DFT results

* Ca$_{5}$MgSe$_{6}$ (#189): PBEsol (remark: doubtful: the cell and its end members may not have kept one structure) mixing energy relative to MgSe and CaSe in the P63mc structure 17.36 meV per atom